Simulation summary

[DD-PBE0 on HSE06 geometries] m-zirconia, Ni substitutional on Zr (Ni_Zr), charge -2, spin 1, about C1 symmetry, nucleus: Zr with 7 O at 1.97 to 2.33 Å, 3.8 Å from the atom with the most spin (remark: hardly checked against measurements for such a metal; the isotropic part lacks core polarization): anisotropic component (A∥ − A_iso)/2 of the ⁹¹Zr hyperfine tensor = -0.45 MHz